Calculated properties

A sheet of Zr3VSe8 (space group R-3m) (1 layer) was studied in vdW-DF, where its work function equals 5.77 eV. the Pt<sub>2</sub>GeSi<sub>2</sub>(100) surface (space group No. 11) (11.9 Å slab) was studied in r2SCAN+SOC, where its work function equals 4.74 eV.